r2SCAN meta-GGA gives Sc2ZrAlN [P4/mmm] a N 2p PDOS per atom integrated over occupied states of 4.2 and an occupied N 2p band center relative to the Fermi level of -4.79 eV.
r²SCAN+rVV10 predicts that Y5CTe5 [C2/m, monoclinic] has an Y 4d PDOS per atom integrated over occupied states of 2.0, a C 2p PDOS per atom integrated over occupied states of 3.4, an occupied C 2p band center relative to the Fermi level of -2.18 eV, a Te 5s PDOS per atom integrated over occupied states of 1.7, an occupied Te 5s band center relative to the Fermi level of -11.83 eV and a Te 5p PDOS per atom integrated over occupied states of 4.6.
r²SCAN+rVV10 predicts that La5AsTe4 [I4/mmm, tetragonal] has a La 5d PDOS per atom integrated over occupied states of 2.1, a La 4f PDOS per atom integrated over occupied states of 0.2, an occupied La 4f band center relative to the Fermi level of -2.07 eV, an As 4s PDOS per atom integrated over occupied states of 1.5, an occupied As 4s band center relative to the Fermi level of -10.54 eV and an As 4p PDOS per atom integrated over occupied states of 3.8.
r2SCAN meta-GGA predicts that Zr3Ru4Zn [P4/mmm, tetragonal] has a Zr 4d PDOS per atom integrated over occupied states of 2.9, an occupied Zr 4d band center relative to the Fermi level of -2.53 eV, a Ru 4d PDOS per atom integrated over occupied states of 7.5, an occupied Ru 4d band center relative to the Fermi level of -2.17 eV, a Zn 3d PDOS per atom integrated over occupied states of 9.9 and an occupied Zn 3d band center relative to the Fermi level of -6.84 eV.
r2SCAN meta-GGA gives MgHf2Nb3N6 [C2/m] a Hf 5d PDOS per atom integrated over occupied states of 2.2, an occupied Hf 5d band center relative to the Fermi level of -5.41 eV, a Nb 4d PDOS per atom integrated over occupied states of 3.5, an occupied Nb 4d band center relative to the Fermi level of -3.98 eV, a N 2p PDOS per atom integrated over occupied states of 4.2 and an occupied N 2p band center relative to the Fermi level of -5.54 eV.
r²SCAN+U predicts that Ba3Fe2TiO9 [P-3m1, trigonal] has a Ba 5p PDOS per atom integrated over occupied states of 5.9, an occupied Ba 5p band centre relative to the VBM of -10.44 eV, a Fe 3d PDOS per atom integrated over occupied states of 5.6, an occupied Fe 3d band centre relative to the VBM of -5.71 eV, a Ti 3d PDOS per atom integrated over occupied states of 2.0 and an occupied Ti 3d band centre relative to the VBM of -3.09 eV.
r²SCAN+rVV10 predicts that ordered TlSn0.5Ge0.5I3 [P4mm, tetragonal] has a Tl 6s PDOS per atom integrated over occupied states of 2.0, an occupied Tl 6s band centre relative to the VBM of -5.82 eV, a Tl 6p PDOS per atom integrated over occupied states of 0.8, a Sn 5s PDOS per atom integrated over occupied states of 1.9, an occupied Sn 5s band centre relative to the VBM of -6.41 eV and a Sn 5p PDOS per atom integrated over occupied states of 1.8.
r2SCAN meta-GGA predicts that YCoIn4 [Pmma, orthorhombic] has an Y 4d PDOS per atom integrated over occupied states of 2.1, an occupied Y 4d band center relative to the Fermi level of -2.46 eV, a Co 3d PDOS per atom integrated over occupied states of 8.0, an occupied Co 3d band center relative to the Fermi level of -1.84 eV, an In 5s PDOS per atom integrated over occupied states of 1.1 and an occupied In 5s band center relative to the Fermi level of -6.20 eV.
r²SCAN+U gives KLiMn(CO3)(PO4) [P21, monoclinic] a K 3p PDOS per atom integrated over occupied states of 6.0, an occupied K 3p band centre relative to the VBM of -11.62 eV, a Mn 3d PDOS per atom integrated over occupied states of 4.9, an occupied Mn 3d band centre relative to the VBM of -3.23 eV, a C 2p PDOS per atom integrated over occupied states of 1.4 and an occupied C 2p band centre relative to the VBM of -5.93 eV.
r²SCAN+U predicts that SnMoF6 [C2/m, monoclinic] has a F 2p PDOS per atom integrated over occupied states of 5.6 and an occupied F 2p band centre relative to the VBM of -4.61 eV.
r2SCAN meta-GGA predicts that Zr4ZnGaN2 [P-6m2, hexagonal] has a Zr 4d PDOS per atom integrated over occupied states of 2.8, an occupied Zr 4d band center relative to the Fermi level of -2.63 eV, a Zn 3d PDOS per atom integrated over occupied states of 9.9, an occupied Zn 3d band center relative to the Fermi level of -6.87 eV, a Ga 4s PDOS per atom integrated over occupied states of 1.2 and an occupied Ga 4s band center relative to the Fermi level of -6.09 eV.
r2SCAN meta-GGA gives Hf2Zr3Rh [Cmmm, orthorhombic] a Hf 5d PDOS per atom integrated over occupied states of 3.0, an occupied Hf 5d band center relative to the Fermi level of -1.94 eV, a Zr 4d PDOS per atom integrated over occupied states of 3.1, an occupied Zr 4d band center relative to the Fermi level of -1.64 eV, a Rh 4d PDOS per atom integrated over occupied states of 8.3 and an occupied Rh 4d band center relative to the Fermi level of -3.30 eV.
r2SCAN meta-GGA predicts that Ca10(PO4)6Te [P-3, trigonal] has a Te 5p PDOS per atom integrated over occupied states of 5.4 and an occupied Te 5p band centre relative to the VBM of -0.29 eV.
r²SCAN+rVV10 gives Tl2HgSiSe4 [I-42m, tetragonal] a Tl 6s PDOS per atom integrated over occupied states of 1.8, an occupied Tl 6s band centre relative to the VBM of -4.51 eV, a Tl 6p PDOS per atom integrated over occupied states of 1.1, a Hg 5d PDOS per atom integrated over occupied states of 10, an occupied Hg 5d band centre relative to the VBM of -6.66 eV and a Si 3p PDOS per atom integrated over occupied states of 2.3.
r2SCAN meta-GGA gives Hf2ZrPd4Sb4 [I-42m, tetragonal] a Hf 5d PDOS per atom integrated over occupied states of 2.9, an occupied Hf 5d band centre relative to the VBM of -2.65 eV, a Zr 4d PDOS per atom integrated over occupied states of 3.0, an occupied Zr 4d band centre relative to the VBM of -2.35 eV, a Pd 4d PDOS per atom integrated over occupied states of 9.2 and an occupied Pd 4d band centre relative to the VBM of -3.90 eV.
r²SCAN+rVV10 predicts that Pb3O2(SO3) [Cmc21, orthorhombic] has a Pb 6s PDOS per atom integrated over occupied states of 1.7, an occupied Pb 6s band centre relative to the VBM of -5.91 eV, a Pb 6p PDOS per atom integrated over occupied states of 1.1, an occupied Pb 6p band centre relative to the VBM of -2.91 eV, a S 3p PDOS per atom integrated over occupied states of 2.1 and an occupied S 3p band centre relative to the VBM of -5.51 eV.